Computed values

| Formula | Symmetry | System | Functional | Result |
|---|---|---|---|---|
| orthorhombic AgNO2 | #44 | uniaxially strained by +2.4% along [100], zero transverse strain | r2SCAN+D3(BJ) | nearest-neighbor distance averaged over all atoms 1.502 Å |
| cubic Y3SiN4Br | #215 | shear strain of +4.5% between the [110] and [001] directions | DFT (PBE) | nearest-neighbor distance averaged over all atoms 2.102 Å; shortest Br–neighbor distance in the first coordination shell 2.612 Å; largest Br–ligand distance in the first coordination shell 2.755 Å |